crystal  case  method  remark  activation energy of the reaction from the adsorbed state, from the local Arrhenius slope at 250 °C [eV]  log10 of the forward rate constant from the adsorbed state (s⁻¹) at 250 °C  decadic logarithm of the reverse reaction rate constant, k in s⁻¹, at 250 °C  −kB d ln k_des/d(1/T) of the gaseous product at 250 °C [eV]  base-10 logarithm of the product desorption rate constant in s⁻¹ at 250 °C  log10 of the reactive sticking coefficient at 250 °C
amorphous SiO2 surface with an OH density of 4.1 nm⁻²  reaction O-H* + AlMe3 → O-AlMe2* + CH4 (AlMe3 = trimethylaluminium) at a full inhibitor layer of (dimethylamino)trimethylsilane (bound by SiMe3(NMe2) + H* → SiC3H9* + C2H7N; 2.8 per nm²), less one molecule per cell,, 1.45 nm² cell, gas at 10 Pa  transition-state theory on rev-vdW-DF2//r2SCAN+rVV10  not checked against measurements; one patch of a glass that a learned potential made; the slab has a lower form; with estimated vibrations  0.66  6.8  -11.5  0.09  12.1  -5.4